Simulation summary

r²SCAN+rVV10 predicts that SnSSe (Se-Sn-S upward) on SnS2, AbC AcB stacked heterobilayer (stacking order: bottom → top, anions: uppercase, in-plane lattices: strained to match) (remark: not checked against measurements) has a zone-center VBM energy with the top-side vacuum level set to zero of -6.544 eV, a fraction of the VBM state localized on layer 1 from the bottom of 0.00 %, a fraction of the VBM state localized on layer 2 from the bottom of 100 %, a vacuum-aligned CBM at M (top-side vacuum reference) of -5.518 eV, a share of the CBM partial charge density in layer 1 from the bottom of 73 % and a share of the CBM partial charge density in layer 2 from the bottom of 27 %. r²SCAN+rVV10 gives a bilayer of boron phosphide on WSSe (Se-W-S from the bottom) in AbA Ca stacking (sites lettered from the bottom, anions in capitals, strained to a common lattice) (remark: not checked against measurements) a vacuum-aligned VBM at K (upper-side vacuum) of -5.363 eV, a fraction of the VBM state localized on layer 1 from the bottom of 6 %, a fraction of the VBM state localized on layer 2 from the bottom of 94 %, a CBM energy at the K point referenced to the top-surface vacuum level of -4.211 eV, a share of the CBM partial charge density in layer 1 from the bottom of 4 % and a share of the CBM partial charge density in layer 2 from the bottom of 96 %.